Computed values

According to r2SCAN on HSE06 geometries, a pair made of carbon incorporated on the oxygen sublattice and fluorine incorporated on the oxygen sublattice in c-indium(III) oxide (charge 0, spin 1/2, about C1 symmetry, nucleus: In with 1 C at 2.11 Å and 4 O at 2.14 to 2.28 Å, 2.11 Å from the atom with the most spin) (remark: this charge is never the stable one) has a NQCC of ¹¹⁵In of -434 MHz and a N↑ − N↓ in the atom's Voronoi cell of 0.005 electrons.